Computed values

1. Zn2ZrF8 in C2/m: PBEsol electron band mass 0.68 m_e
2. yttrium scandium oxide (Y7ScO12) in Pm: r2SCAN electron band mass 0.79 m_e
3. Ag2Cu3F8 in C2/m: r2SCAN (remark: doubtful) electron band mass 8.61 m_e
4. ordered Li2Te0.75S0.25 in Pm-3m: r2SCAN electron band mass 0.34 m_e
5. SiP in R3m, sheet, 2-layer stack: HLE17 electron band mass 0.30 m_e
6. InSb3S6 in Cmc21, sheet, 1L: rVV10 electron band mass 0.34 m_e
7. ordered HfS0.5Se1.5 in Pmn21: HSE06+D3 electron band mass 0.53 m_e
8. post-perovskite CaSnO3: PBEsol electron band mass 0.32 m_e
9. Ag3VS3Se in R3m: r2SCAN (remark: doubtful) electron band mass 4.07 m_e
10. Cs2Ca2H2ClF3 in Fmmm: PBEsol electron band mass 0.60 m_e
11. BiSbSe3 in Pmn21, sheet, 3-layer stack: r²SCAN+D3(BJ) electron band mass 0.25 m_e
12. SbSeCl in R-3m, sheet, 3-layer stack: r²SCAN+D3(BJ) electron band mass 0.20 m_e
13. ordered WS1.4Se0.6 in Cm: rVV10 (remark: doubtful) electron band mass 0.59 m_e
14. Mg4La4N4S3O in Cm: vdW-DF2 electron band mass 0.45 m_e
15. LaMnSbO6 in P312: r²SCAN+rVV10 electron band mass 1.30 m_e
16. SiGeC4N8 in P-43m: MS0 electron band mass 0.95 m_e
17. GaAl3AsPSb2 in Cm: HSE06 electron band mass 0.16 m_e
18. indium gallium telluride (InGa2Te3) in Cm, sheet, 1L: PBEsol+D3 electron band mass 0.24 m_e
19. cesium silver gold chloride (Cs2AgAuCl6) in I4/mmm: OFR2 electron band mass 0.68 m_e
20. MgCu2SiTeS3 in Pmn21: r2SCAN electron band mass 0.26 m_e
21. magnesium mercury zinc telluride (MgHgZnTe3) in Cm: HSEsol electron band mass 0.11 m_e
22. Li4Ba4BiSb3 in I4mm: r2SCAN (remark: doubtful) electron band mass 0.58 m_e
23. GaAl4As4Sb in I-4m2: SCAN+rVV10 electron band mass 0.14 m_e
24. Ge5C3 in I-42m: r2SCAN electron band mass 0.15 m_e
25. InSiTe3 in C2/m: LDA (remark: doubtful) electron band mass 0.09 m_e
26. PbSbO2I in Cmcm: PBEsol (remark: doubtful: two programs disagree under PBEsol) electron band mass 0.41 m_e
27. W2Mo3S6Se4 in Cm: rev-vdW-DF2 (remark: doubtful) electron band mass 0.63 m_e
28. CaTlSCl in R3m: LDA electron band mass 1.20 m_e
29. TlSbF6 in C2/m: LDA (remark: doubtful) electron band mass 0.99 m_e
30. AlGaS2Se in Cc: PBEsol (remark: doubtful) electron band mass 0.29 m_e
31. ordered Mg0.2Cd0.8Te in R3m: PBEsol electron band mass 0.08 m_e
32. HfZrCl4Br4 in P2: r²SCAN+D3(BJ) (remark: doubtful) electron band mass 3.87 m_e